DFT results

crystal; system; theory; remark; shortest Ta-Ta distance in the cluster [Å]; nearest-neighbor distance to a surface Te atom [Å]; Σq_Bader over the cluster atoms [e]; net spin magnetization of the cluster by Hirshfeld partitioning [μ_B]; cluster adhesion energy referenced to the unrelaxed gas-phase cluster in its supported shape (positive means bound) [eV]
a 4-atom Ta cluster on monolayer MoTe2; lowest flat-lying form; r2SCAN+rVV10; the flat form isn't level; 2.45; 2.75; 1.16; 1.1; 4.33